First-principles data

| crystal | case | method | remark | result |
|---|---|---|---|---|
| OH-terminated α-cristobalite SiO<sub>2</sub>(101) with 4.9 single Si-OH groups per nm² | band of the O-H stretch of OH bonded to Hf (the 2nd highest in wavenumber of 3 such; one mode per cell) at the reacting site before the step Hf-O-H* + GaMe3 → Hf-O-GaMe2* + CH4 (earlier: HfCl4 binds at O-H and loses Cl as HCl, then H2O replaces the grafted group's Cl with OH, releasing HCl (three times)), 1.6 nm² cell | r²SCAN+rVV10 | not checked against measurements | infrared intensity I<sub>⊥</sub> (per cell, field perpendicular to the surface plane) 0.3 km/mol |
| a-Si<sub>3</sub>N<sub>4</sub> surface (4.3 NH<sub>2</sub> nm⁻², 4.3 NH nm⁻²) | band of the Si-N stretch of NH2 bonded to Si (mixed with the motion of the slab's own bonds; 4 modes per cell) at the reacting site before the step N-H* + HfCl4 → N-HfCl3* + HCl, 1.2 nm² cell | DFT (PBEsol) | not checked against measurements; one small patch, and a learned potential made the glass; rough, from few k-points | in-plane IR intensity per cell (x + y) 410 km/mol |